the Ni-Cu-Al compound NiCuAl [F4̄3m] (lattice fixed to that of PtCuAl) was studied in RPBE, where its electronic density of states near the Fermi level (within about 0.2 eV) equals 0.638 states/eV per atom, its average electron speed at the Fermi level equals 6.280 10⁵ m/s and its max. atomic spin moment m_s equals 0.000 μ_B.
CoRh [P3m1] was studied in DFT-PBE, where its electronic density of states near the Fermi level (within about 0.2 eV) equals 1.316 states/eV per atom, its spin polarization near E_F equals -17.09 % and its max. atomic spin moment m_s equals 1.819 μ_B.
Within DFT-PBE, the Hf-Mo-Cr compound HfMo₂Cr [P2/m] is found to have an electronic density of states near the Fermi level (within about 0.2 eV) of 0.852 states/eV per atom and an average electron speed at the Fermi level of 4.402 10⁵ m/s.
the Ni-Zn-Pb compound Ni₃Zn₃Pb₂ [Pmm2] was studied in DFT-PBE, where its electronic density of states near the Fermi level (within about 0.2 eV) equals 0.574 states/eV per atom.
Ni4GeSi3 [R3] (-1.5% biaxial strain in the (10-10) plane) was studied in r2SCAN+rVV10, where its electronic density of states near the Fermi level (within about 0.2 eV) equals 0.327 states/eV per atom.
the hafnium zirconium nitride HfZrN₂ [P6̄m2] (-0.5% axial strain in the [11̄00] direction) was studied in DFT-PBE, where its electronic density of states near the Fermi level (within about 0.2 eV) equals 0.272 states/eV per atom, its E_strain equals 0.458 meV atom⁻¹ and its uniaxial stress (tension positive) equals -2.213 GPa.
Pd2Ni2GeSi3 [Pm] (-1.5% biaxial strain in the (001) plane) was studied in DFT-PBE, where its electronic density of states near the Fermi level (within about 0.2 eV) equals 0.350 states/eV per atom, its E_strain equals 4.495 meV atom⁻¹ and its average in-plane stress (σ_xx + σ_yy)/2 (tensile > 0) equals -3.319 GPa.
the Fe-Co-Ni compound Fe₃Co₂Ni [P4/mmm] (shear strain of +5.4% between the [100] and [001] directions) was studied in SCAN, where its electronic density of states near the Fermi level (within about 0.2 eV) equals 0.851 states/eV per atom, its spin polarization near E_F equals -67.44 % and its max. atomic spin moment m_s equals 3.044 μ_B.
Within DFT (r2SCAN), the W-Ta compound W₃Ta₂ [Fmmm] is found to have an electronic density of states near the Fermi level (within about 0.2 eV) of 0.581 states/eV per atom.
the Ti-Ta-Nb compound TiTaNb₂ [Pmmm] was studied in LAK, where its electronic density of states near the Fermi level (within about 0.2 eV) equals 1.478 states/eV per atom and its average electron speed at the Fermi level equals 4.269 10⁵ m/s.
AlGa₃N₂As₂ [Cmm2] was studied in DFT-PBE, where its electronic density of states near the Fermi level (within about 0.2 eV) equals 0.123 states/eV per atom.
Within DFT-PBEsol, a nanosheet of hafnium tantalum selenide HfTaSe₄ (uniaxial ΔL/L_0 = +1% along the in-plane direction orthogonal to a shortest lattice vector) is found to have an electronic density of states near the Fermi level (within about 0.2 eV) of 0.374 states/eV per atom.
Within rev-vdW-DF2, TaMoSTe3 [P3m1] (-3.6% uniaxial strain along [1-100]) is found to have an electronic density of states near the Fermi level (within about 0.2 eV) of 0.607 states/eV per atom, an E_strain of 12.43 meV atom⁻¹ and a uniaxial stress (tension positive) of -4.481 GPa.
Within DFT-PBE, CdTe [I-4m2] is found to have an electronic density of states near the Fermi level (within about 0.2 eV) of 0.349 states/eV per atom and an average electron speed at the Fermi level of 10.50 10⁵ m/s.
Within SCAN, hexagonal TaB₂ (under an applied pressure of 4 GPa) is found to have an electronic density of states near the Fermi level (within about 0.2 eV) of 0.317 states/eV per atom and an average electron speed at the Fermi level of 9.347 10⁵ m/s.
3R-NbS2 [R3m] (+1.5% shear strain between [0001] and [11-20]) was studied in DFT (LDA), where its electronic density of states near the Fermi level (within about 0.2 eV) equals 0.842 states/eV per atom, its average electron speed at the Fermi level equals 2.641 10⁵ m/s, its E_strain equals 0.145 meV atom⁻¹ and its shearing stress (τ) equals 0.176 GPa.
Within DFT-PBE, Ni₂GeSi [Pmn2₁] (uniaxial ε_[100] = -3.6%, ε_⊥ = 0) is found to have an electronic density of states near the Fermi level (within about 0.2 eV) of 0.318 states/eV per atom, an E_strain of 10.95 meV atom⁻¹ and a uniaxial stress (tension positive) of -7.003 GPa.
Within DFT (LDA), MoNbSSe₃ [P3m1] is found to have an electronic density of states near the Fermi level (within about 0.2 eV) of 0.451 states/eV per atom.
C11b MoSi₂ (uniaxial ε_[001] = +2.4%, ε_⊥ = 0) was studied in DFT-PBEsol, where its electronic density of states near the Fermi level (within about 0.2 eV) equals 0.108 states/eV per atom.
Within LDA+SOC, the titanium tantalum vanadium silicide Ti₂TaVSi₄ [Pmmm] (+1.5% axial strain in the [010] direction) is found to have an electronic density of states near the Fermi level (within about 0.2 eV) of 0.540 states/eV per atom.
Within DFT (LDA), VInP₂Br₂ [P6̄m2] is found to have an electronic density of states near the Fermi level (within about 0.2 eV) of 0.574 states/eV per atom.
Zn₂SbBr [P3m1] was studied in DFT-PBEsol, where its electronic density of states near the Fermi level (within about 0.2 eV) equals 0.163 states/eV per atom.
NiAs-type SnCu [P63/mmc] (+1% uniaxial strain along [0001], other dimensions held) was studied in PBEsol+D3(BJ), where its electronic density of states near the Fermi level (within about 0.2 eV) equals 0.325 states/eV per atom and its average electron speed at the Fermi level equals 11.10 10⁵ m/s.
Co2Si [P63/mmc] was studied in r2SCAN+rVV10, where its electronic density of states near the Fermi level (within about 0.2 eV) equals 0.749 states/eV per atom.
Within DFT (r2SCAN), NbTiLaCsO₆ [F4̄3m] is found to have an electronic density of states near the Fermi level (within about 0.2 eV) of 0.224 states/eV per atom.
Hf₄CN₃ [R3̄m] was studied in r2SCAN+rVV10, where its electronic density of states near the Fermi level (within about 0.2 eV) equals 0.260 states/eV per atom.
GeW₂ [I4/mmm] was studied in DFT-PBEsol, where its electronic density of states near the Fermi level (within about 0.2 eV) equals 0.838 states/eV per atom and its average electron speed at the Fermi level equals 3.984 10⁵ m/s.
Within DFT-PBEsol, C11b CuHf₂ is found to have an electronic density of states near the Fermi level (within about 0.2 eV) of 0.526 states/eV per atom and an average electron speed at the Fermi level of 4.003 10⁵ m/s.
Within DFT-PBE, Pd₄Sr₂As₂SbP [P4mm] (ε_biax = +2.4% in the (100) plane, all other strains zero) is found to have an electronic density of states near the Fermi level (within about 0.2 eV) of 0.476 states/eV per atom, an E_strain of 13.13 meV atom⁻¹ and an average in-plane stress (σ_xx + σ_yy)/2 (tensile > 0) of 3.982 GPa.
Within DFT (r2SCAN), SnSeTe [P3m1] is found to have an electronic density of states near the Fermi level (within about 0.2 eV) of 0.448 states/eV per atom.
NbPI [P6̄m2] (under an applied pressure of 1 GPa) was studied in rev-vdW-DF2, where its electronic density of states near the Fermi level (within about 0.2 eV) equals 0.676 states/eV per atom.
Within DFT-PBE, the Mn-Fe compound MnFe₃ [P4/mmm] is found to have an electronic density of states near the Fermi level (within about 0.2 eV) of 0.980 states/eV per atom, an average electron speed at the Fermi level of 2.458 10⁵ m/s, a spin polarization near E_F of 41.34 % and a max. atomic spin moment m_s of 2.290 μ_B.